sp²-bonded a-BN with one extra Co atom, charge state +1, E<sub>F</sub> at midgap, averaged over the lowest-energy site of each cell; HSE06 on r2SCAN geometries (remark: not checked against measurements; the glass is a bond-switching model; the glass settled further in some cells; charge or spin leaves the guest in some cells); insertion energy relative to an isolated Co atom -2.56 eV
NiSi2 (space group Fm-3m), Nb on Ni's site; RPBE on r2SCAN geometries (remark: not checked against measurements); dissolution energy of Nb with elemental bulk Nb and Ni as reference states 2.56 eV
Ag_i in amorphous Ga<sub>2</sub>O<sub>3</sub>, charge state +1, E<sub>F</sub> at midgap, averaged over the lowest-energy site of each cell; r2SCAN+rVV10 on r2SCAN geometries (remark: not checked against measurements; a learned potential made the glass); dissolution energy relative to bulk Ag -0.18 eV; insertion energy relative to an isolated Ag atom -3.35 eV
WN (space group Pm-3m), V_W–O complex, O with 3 W in its coordination shell, host N pushed out of the lattice sites, energy to create the vacancy included, O supplied by O<sub>2</sub> gas, W removed to a pure W reservoir; DFT (r2SCAN) (remark: not checked against measurements); solution energy without ZPE correction -0.42 eV; zero-point-corrected energy of solution ΔE<sub>sol</sub> -0.39 eV
Ir_i in amorphous WO<sub>3</sub>, charge state +3, E<sub>F</sub> at midgap, averaged over the lowest-energy site of each cell; DFT (r2SCAN) (remark: not checked against measurements; a learned potential made the glass; the glass settled further in some cells); dissolution energy relative to bulk Ir -0.85 eV; insertion energy relative to an isolated Ir atom -7.96 eV
Rh_i in amorphous Al<sub>3</sub>O<sub>3</sub>N, charge state +2, E<sub>F</sub> at midgap, averaged over the lowest-energy site of each cell; PBEsol on r2SCAN geometries (remark: not checked against measurements; a learned potential made the glass); dissolution energy relative to bulk Rh 3.55 eV; insertion energy relative to an isolated Rh atom -3.13 eV
RuO<sub>2</sub> (space group P4<sub>2</sub>/mnm), fluorine at an interstitial site, most stable site, F next to 3 Ru and 4 O, host O displaced off the lattice sites, F taken from HF with release of H<sub>2</sub>; DFT (r2SCAN) (remark: not checked against measurements; run without spin, though r2SCAN would give the crystal moments); solution energy without ZPE correction 4.58 eV; zero-point-corrected energy of solution ΔE<sub>sol</sub> 4.53 eV
an extra Nb atom in amorphous Si3N4, charge +2, Fermi level at mid-gap, mean over cells' lowest sites; PBEsol on r2SCAN geometries (remark: not checked against measurements; a learned potential made the glass; the guest binds to a flaw of the glass in some cells); dissolution energy relative to bulk Nb 1.55 eV; insertion energy relative to an isolated Nb atom -6.16 eV
WSi<sub>2</sub> (space group I4/mmm), palladium on the tungsten site, Δμ<sub>i</sub> ≤ 0 and vacancy E<sub>f</sub> ≥ 0 as the only bounds on the rich limits, no limits from other compounds; optB86b-vdW on r2SCAN geometries (remark: not checked against measurements; may not be converged with the cell's size); dissolution energy of Pd from bulk Pd (W-rich) 1.75 eV; dissolution energy of Pd from bulk Pd (Si-rich) 0.83 eV
Ru2Al3 (space group I4/mmm), Na on Ru's site, rich limits set by the pure elements or spontaneous vacancies, ignoring other compounds; RPBE on r2SCAN geometries (remark: not checked against measurements); dissolution energy of Na from bulk Na (Ru-rich) 3.42 eV; dissolution energy of Na from bulk Na (Al-rich) 1.74 eV
ZrN (space group Fm-3m), V_Zr–S complex, S coordinated by 1 N, vacancy formation energy included, S referenced to S<sub>2</sub> gas and removed Zr to elemental Zr; r2SCAN+rVV10 on rescaled r2SCAN geometries (remark: not checked against measurements); solution energy without ZPE correction 5.13 eV; dissolution energy with r2SCAN zero-point correction 5.16 eV
amorphous GeS2, one NH3 molecule, at one cell's lowest site, centred 1.3 Å from the nearest atom of the undisturbed glass, closest contact N to Ge 1.98 Å; PBE0-D3(BJ) on r2SCAN+rVV10 geometries (remark: not checked against measurements; a learned potential made the glass); incorporation energy E<sub>inc</sub> (free-gas reference, negative means bound) -1.11 eV
AuAl<sub>2</sub> (space group Fm-3m), V_Al–Br complex, Br with 4 Au and 6 Al neighbors, incl. vacancy formation, μ_Br from HBr with H<sub>2</sub> released, μ_Al from pure Al; PBEsol on rescaled r2SCAN geometries (remark: not checked against measurements); solution energy without ZPE correction 2.59 eV; dissolution energy with r2SCAN zero-point correction 2.58 eV
TiO<sub>2</sub> in the amorphous state, one N2 molecule, most stable location in one simulation box, center-to-nearest-atom distance in undisturbed glass: 2.07 Å, shortest contact: N···Ti 2.43 Å; r2SCAN+rVV10 (remark: not checked against measurements; a learned potential made the glass); incorporation energy E<sub>inc</sub> (free-gas reference, negative means bound) 1.17 eV; change in zero-point energy on dissolution 0.07 eV
Al<sub>3</sub>Sc (space group Pm-3m), osmium on the scandium site; DFT (r2SCAN) (remark: not checked against measurements); dissolution energy of Os with elemental bulk Os and Sc as reference states 2.36 eV
VN (space group P-6m2), gold on the vanadium site, Δμ<sub>i</sub> ≤ 0 and vacancy E<sub>f</sub> ≥ 0 as the only bounds on the rich limits, no limits from other compounds; PBEsol on r2SCAN geometries (remark: not checked against measurements); dissolution energy of Au from bulk Au (V-rich) 7.47 eV; dissolution energy of Au from bulk Au (N-rich) 4.71 eV
IrAl (space group Pm-3m), molybdenum on the iridium site; optB86b-vdW on r2SCAN geometries (remark: not checked against measurements; may not be converged with the cell's size); dissolution energy of Mo with elemental bulk Mo and Ir as reference states 1.05 eV
Ni2Si (space group Pnma), P trapped at a vacancy of Ni, the lowest of the inequivalent Ni sites, P next to 8 Ni, one Si atom moved from its own site to a site of Ni, including the vacancy's formation, P taken from P2 gas, removed Ni referred to the pure element; DFT (r2SCAN) (remark: not checked against measurements); solution energy without ZPE correction 1.08 eV; zero-point-corrected energy of solution ΔE<sub>sol</sub> 1.12 eV
ZrC (space group Fm-3m), K on Zr's site; DFT (r2SCAN) (remark: not checked against measurements); dissolution energy of K with elemental bulk K and Zr as reference states 9.71 eV
ZrSi2 (space group Cmcm), Al on Zr's site; RPBE on r2SCAN geometries (remark: not checked against measurements); dissolution energy of Al with elemental bulk Al and Zr as reference states 3.70 eV
GeSe<sub>2</sub> in the amorphous state, one Cl2 molecule, most stable location in one simulation box, center-to-nearest-atom distance in undisturbed glass: 3.25 Å, shortest contact: Cl···Se 2.69 Å; r2SCAN+rVV10 (remark: not checked against measurements; a learned potential made the glass; for the intact gas, which may also react with the glass; the gas is partly an ion, which semilocal DFT favours); incorporation energy E<sub>inc</sub> (free-gas reference, negative means bound) -0.70 eV; change in zero-point energy on dissolution 0.02 eV
Zn_i in amorphous W<sub>64</sub>B<sub>20</sub>N<sub>16</sub>, seeded in the largest open-volume sites and relaxed, site-averaged; DFT (r2SCAN) (remark: not checked against measurements; a learned potential made the glass); dissolution energy relative to bulk Zn 1.04 eV
Ge_i in amorphous ZrO<sub>2</sub>, charge state +1, E<sub>F</sub> at midgap, averaged over the lowest-energy site of each cell; r2SCAN+rVV10 on r2SCAN geometries (remark: not checked against measurements; a learned potential made the glass; charge or spin leaves the guest in some cells); dissolution energy relative to bulk Ge 1.21 eV; insertion energy relative to an isolated Ge atom -2.85 eV
Al (space group Fm-3m), Br trapped at a vacancy, Br next to 12 Al, including the vacancy's formation, Br taken from HBr with release of H2; RPBE on rescaled r2SCAN geometries (remark: not checked against measurements); solution energy without ZPE correction 2.60 eV; dissolution energy with r2SCAN zero-point correction 2.59 eV
W-atom interstitial in amorphous SiCN:H film material with hydrogen concentration of 39 at.%, q = 0, average of the lowest-energy sites of the cells; DD-PBE0 on r2SCAN geometries (remark: not checked against measurements; the glass is a bond-switching model; the glass settled further in some cells); insertion energy relative to an isolated W atom -3.88 eV
Ni_i in amorphous As<sub>2</sub>Se<sub>3</sub>, charge state +2, E<sub>F</sub> at midgap, averaged over the lowest-energy site of each cell; DD-PBE0 on r2SCAN geometries (remark: not checked against measurements; a learned potential made the glass; the guest binds to a flaw of the glass in some cells); insertion energy relative to an isolated Ni atom -3.31 eV
TiSi2 (space group Cmcm), Zr on Ti's site, rich limits set by the pure elements or spontaneous vacancies, ignoring other compounds; RPBE on r2SCAN geometries (remark: not checked against measurements); dissolution energy of Zr from bulk Zr (Ti-rich) -0.22 eV; dissolution energy of Zr from bulk Zr (Si-rich) -1.60 eV
NiSi (space group Pnma), Cd on Ni's site, rich limits set by the pure elements or spontaneous vacancies, ignoring other compounds; PBEsol on r2SCAN geometries (remark: not checked against measurements); dissolution energy of Cd from bulk Cd (Ni-rich) 3.51 eV; dissolution energy of Cd from bulk Cd (Si-rich) 2.33 eV
IrSi (space group Pnma), lanthanum on the iridium site, Δμ<sub>i</sub> ≤ 0 and vacancy E<sub>f</sub> ≥ 0 as the only bounds on the rich limits, no limits from other compounds; RPBE on r2SCAN geometries (remark: not checked against measurements); dissolution energy of La from bulk La (Ir-rich) 2.61 eV; dissolution energy of La from bulk La (Si-rich) 1.28 eV
Ta2AlC (space group P63/mmc), Zn on Al's site; DFT (r2SCAN) (remark: not checked against measurements); dissolution energy of Zn with elemental bulk Zn and Al as reference states 0.50 eV
Au (space group Fm-3m), nitrogen at an interstitial site, ground-state site, N–Au coordination number 4, nitrogen uptake from NH<sub>3</sub> with H<sub>2</sub> evolution; RPBE on rescaled r2SCAN geometries (remark: the same calculation in r2SCAN missed its lab check on heats of solution); solution energy without ZPE correction 4.88 eV; dissolution energy with r2SCAN zero-point correction 4.47 eV
Ti2CN (space group I41/amd), interstitial Cr, an ordered alloy; DFT (r2SCAN) (remark: not checked against measurements); dissolution energy of Cr, referenced to bulk Cr 7.45 eV